Calculated properties

Within r2SCAN shifted to the HSE06 gap, Na<sub>3</sub>Sc<sub>2</sub>IrO<sub>6</sub> [C2/m] is found to have a RI (long-wavelength limit) of 2.00, an electronic contribution to the dielectric constant of 3.98, a refractive index at a wavelength of 589 nm of 2.04, a long-wavelength birefringence of 0.172, a 589 nm birefringence of 0.195 and a ν<sub>d</sub> of 30.

Mg2HgCdSe4 [I-42m] was studied in r2SCAN+rVV10 shifted to the HSE06 gap, where its RI (long-wavelength limit) equals 2.39, its electronic contribution to the dielectric constant equals 5.73, its refractive index at a wavelength of 589 nm equals 2.71, its long-wavelength birefringence equals 0.006, its 589 nm birefringence equals 0.035 and its photon energy at which the direct absorption coefficient reaches 1 μm⁻¹ equals 2.01 eV.